Calculated properties

With PET-OMAD-S (machine-learned potential), we obtain for the (10-10) surface of Ta2NbP3 (R32) (4.9 Å film) a surface energy of 2.38 J/m2.
With r2SCAN, we obtain for N_C in Fe2CoGaC (P2/m, monoclinic) (1-in-6 replacement) a lattice constant a of 3.785 Å, a lattice constant b of 3.786 Å, a lattice constant c of 3.787 Å, a mean distance from the doped site to its 6 nearest neighbours of 1.891 Å and a change in volume per atom of 0.070 %.
With optB86b-vdW, we obtain for the (001) surface of YAgS2 (P-421m) (12.2 Å film) (remark: doubtful: it includes the strain energy of another functional's geometry) a surface energy of 0.74 J/m2.
Calculations on LaAlGe2 (P-3m1, trigonal) with r2SCAN yield a volume of 23.0 Å³/atom.
Calculations on Ta4Nb5 (I4/mmm, tetragonal) with OFR2 yield a calculated band gap of 0.00 eV.
With PET-OMat-S (machine-learned potential), we obtain for a (110)-oriented surface of Hf2MnRh (P4/mmm, tetragonal) (6.7 Å thick film) a surface energy of 2.05 J/m2.
Calculations on potassium manganese trichloride (KMnCl3) (P2_1/m, monoclinic) with r2SCAN (remark: not the ground state) yield a volume of 30.8 Å³/atom.
With HSEsol, we obtain for Ni_Al in fluorite-type purple gold (1-in-16 replacement) a density of states within about 0.4 eV of the Fermi level of 0.315 states/eV per atom.
With PET-OMat-S (machine-learned potential), we obtain for MnNi3 (P63/mmc) an energy of formation of -0.10 eV/atom.
With LDA, we obtain for neutral V_Ge (site 2 of 2) in 4H-germanium carbide (P6_3mc, hexagonal) (32-atom host supercell) (remark: doubtful) a net spin moment of the cell of 0.436 μB and a largest spin moment on one atom of 0.128 μB.
With PBEsol, we obtain for Hf4NbC5 (R-3m, rhombohedral) a density of states within about 0.4 eV of the Fermi level of 0.215 states/eV per atom.
Calculations on Ta substituting for Np (next to 4 O and 2 S) in Np4SO3 (Pm-3m) (25% Ta) with PBEsol yield a mean distance from the doped site to its 6 nearest neighbours of 2.501 Å and a change in volume per atom of -1.379 %.
Calculations on neutral V_Pt (site 5 of 5) in Pt12AgZn3 (P4/mmm, tetragonal) (vs. pure elements, 32 atoms/cell) with MS0 (remark: doubtful: it includes the strain energy of another functional's geometry) yield a defect formation energy of 1.61 eV.
Calculations on In5GaP5As (Pmm2, orthorhombic) with TASK yield a calculated widest gap near the Fermi level of 1.541 eV and a calculated gap between filled and empty levels of 1.541 eV.
Calculations on a (110)-oriented surface of V2Rh3 (Immm, orthorhombic) (8.6 Å thick film) with r2SCAN+SOC yield a density of states within about 0.2 eV of the Fermi level of 1.110 states/eV per atom.
With PBEsol, we obtain for La2AgSi2 (C2/m, monoclinic) an energy of formation of -0.65 eV/atom.
With PBEsol, we obtain for a slab model of the (001) surface of ScZr8 (thickness ≈ 9 Å, Lu substituted for the outermost Sc) a work function of 3.87 eV.
Calculations on I_Te (site 1 of 3) in ordered W0.5Mo0.5S1.25Te0.75 (Pm, monoclinic) (1-in-6 replacement) with r2SCAN+D3(BJ) yield a calculated widest gap near the Fermi level of 0.514 eV and a calculated gap between filled and empty levels of 0.000 eV.
Calculations on a neutral O vacancy (site 5 of 10) in Sc4HfTiO10 (Cm) (48-atom cell, from the pure elements) with MACE-MPA-0 (machine-learned potential) yield a defect formation energy of 5.15 eV.
With LDA, we obtain for Ru substituting for Fe in L12 Fe3Pt (Pm-3m) (1 in 24) a density of states within about 0.4 eV of the Fermi level of 1.573 states/eV per atom, a spin polarisation near the Fermi level of 4.24 %, a net spin moment of the cell of 51.75 μB and a largest spin moment on one atom of 2.343 μB.
Calculations on a neutral Nb vacancy (site 4 of 4) in Nb4MoS10 (R3m) (45-atom cell, from the pure elements) with r2SCAN+D3(BJ) yield a defect formation energy of 5.71 eV.
Calculations on SrMgPd4Sn2 (R-3m, rhombohedral) with r2SCAN yield an energy of formation of -0.69 eV/atom.
Calculations on Y_Sr in BaSr2AlO4F (I4/mcm, tetragonal) (1-in-8 replacement) with BLYP (remark: doubtful: it includes the strain energy of another functional's geometry) yield a substitution energy of 1.87 eV.
Calculations on Rb2YScS4 (P-3m1) with PBEsol yield an elastic constant C13 of 26.88 GPa, an elastic constant C33 of 92.16 GPa, an elastic constant C44 of 28.89 GPa, a Poisson's ratio (Hill average) of 0.247, a longitudinal speed of sound in a polycrystal of 4.940 km/s and a transverse speed of sound in a polycrystal of 2.864 km/s.
Calculations on the (001) surface of UAs (Fm-3m) (11.4 Å film) with r2SCAN yield a net moment of 1.30 μB/atom.
Calculations on Ta_Zr in 1T-zirconium(IV) telluride (P-3m1, trigonal) (1-in-9 replacement) with OFR2 (remark: doubtful: it includes the strain energy of another functional's geometry) yield a substitution energy of 2.02 eV.
Calculations on neutral V_O (next to 1 Mo) in MoIn2SbO8 (Cmmm, orthorhombic) (vs. pure elements, 24 atoms/cell) with r2SCAN+D3(BJ) (remark: not the ground state; doubtful: it includes the strain energy of another functional's geometry) yield a defect formation energy of 4.58 eV.
Calculations on a (001)-oriented surface of calcium pyroselenite (CaSe2O5) (C2/c, monoclinic) (13.4 Å thick film) with rev-vdW-DF2 (remark: doubtful: it includes the strain energy of another functional's geometry) yield a surface energy of 0.33 J/m2.
Calculations on the (100) surface of Au4Ag5In (C2/m) (21.7 Å film) with PBEsol yield a calculated band gap of 0.00 eV.
Calculations on the (110) surface of Co3Pt5 (P4/mmm) (5.7 Å film) with MEAM (force field) yield a surface energy of 2.33 J/m2.
Calculations on TaMn2Ge (Fm-3m) with PBEsol+DMFT yield a largest lasting moment of a d shell in the paramagnet of 0.719 μB, a largest instantaneous moment of a d shell of 2.067 μB and a mass enhancement of the quasiparticles of 1.769.
Calculations on a (11-20)-oriented surface of BaZn (P6_3/mmc, hexagonal) (11.5 Å thick film) with AM05 yield a work function of 1.22 eV.